HSE06 run on monoclinic CoTeBr (C2/m), free-standing 2D crystal, layer count 1 finished: VBM depth below vacuum = 5.94 eV
HSE06 run on rhombohedral CaZnSbH (R-3m), (11-20) surface plane, slab thickness = 10.8 Å finished: VBM depth below vacuum = 4.54 eV
LDA run on Tl4InI5, (010)-oriented slab, thickness ≈ 10 Å, Au substituted for the outermost In finished: VBM depth below vacuum = 5.30 eV
r2SCAN run on trigonal GaAl2BP4 (P3m1), (11-20) surface plane, slab thickness = 3.7 Å finished: VBM depth below vacuum = 5.46 eV
HSE06 run on trigonal RbMnVCl6 (P312), (11-20) surface plane, slab thickness = 6.3 Å finished: VBM depth below vacuum = 7.62 eV
HLE16 run on orthorhombic ordered In0.5Ga0.5S0.5Se0.5 (Pmn2_1), (100) surface plane, slab thickness = 5.8 Å finished: VBM depth below vacuum = 6.63 eV
r2SCAN+D3(BJ)-ATM run on rhombohedral ThOI2 (R3m), free-standing 2D crystal, N = 2 layers finished: VBM depth below vacuum = 6.06 eV
HISS+SOC run on tetragonal Na2TlPS4 (I-42m), (100) surface plane, slab thickness = 10.6 Å finished: VBM depth below vacuum = 6.51 eV
HISS run on orthorhombic GaB2P3 (Imm2), (100) surface plane, slab thickness = 10.1 Å finished: VBM depth below vacuum = 6.22 eV
HSE06 run on double perovskite La2CoPtO6, (010) surface plane, slab thickness = 5.8 Å finished: VBM depth below vacuum = 5.52 eV
TASK run on tetragonal BaO2, (100) surface plane, slab thickness = 15.1 Å finished: VBM depth below vacuum = 3.20 eV
HSE06 run on tetragonal CaBi2F8 (I4/mmm), (101) surface plane, slab thickness = 10.0 Å finished: VBM depth below vacuum = 8.72 eV
PBEsol run on tetragonal MgBeSn2As4 (I-4), (100) surface plane, slab thickness = 5.8 Å finished: VBM depth below vacuum = 4.76 eV
LDA run on monoclinic AsP3 (Cm), free-standing 2D crystal, layer count 1 (remark: doubtful) finished: VBM depth below vacuum = 6.21 eV
HSE06@PBE run on θ-Al2O3, (100) surface plane, slab thickness = 22.9 Å finished: VBM depth below vacuum = 8.11 eV
PBEsol run on orthorhombic HgSe (Pmmn), (100) surface plane, slab thickness = 8.7 Å finished: VBM depth below vacuum = 5.49 eV [experiment: HgSe (F-43m): ionisation energy 5.8 eV (photoelectric threshold)]
HISS run on orthorhombic SrYAgSTe2 (Cmcm), (010) surface plane, slab thickness = 7.1 Å finished: VBM depth below vacuum = 4.47 eV
rMS-RPBEl run on monoclinic In3AsS3 (Cm), (010) surface plane, slab thickness = 10.1 Å finished: VBM depth below vacuum = 5.64 eV
r2SCAN run on ZnPSeS2, free-standing 2D crystal finished: VBM depth below vacuum = 6.13 eV
LDA run on ordered PtS1.5Se0.5, free-standing 2D crystal finished: VBM depth below vacuum = 6.28 eV
HSE06 run on monoclinic ordered Hg0.4Zn0.6Se0.6Te0.4 (Cm), (010) surface plane, slab thickness = 8.5 Å finished: VBM depth below vacuum = 5.86 eV
SCAN+rVV10 run on rhombohedral AgBr3 (R-3m), (11-20) surface plane, slab thickness = 6.3 Å finished: VBM depth below vacuum = 6.54 eV
r2SCAN run on monoclinic ordered Rb0.5K0.5SbS2 (C2), (100) surface plane, slab thickness = 19.0 Å finished: VBM depth below vacuum = 4.89 eV
BLYP run on tetragonal ordered MgS0.5Te0.5 (I-42d), (110) surface plane, slab thickness = 10.7 Å finished: VBM depth below vacuum = 5.51 eV